Computed values

Formula; Space group; Method; Result
MnCu4Sn; R3m; DFT-PBEsol; net magnetic moment μ 0.00 μB/atom
Au5Ge; C2/m, no. 12; DFT-PBEsol; formation energy 0.03 eV atom⁻¹